Simulation summary

- TmBiTe3 (P21/m): r2SCAN+D4 compression modulus 24 GPa
- Hf<sub>2</sub>NiP (hafnium nickel phosphide) (P2<sub>1</sub>/m, no. 11): DFT (r2SCAN) compression modulus 176 GPa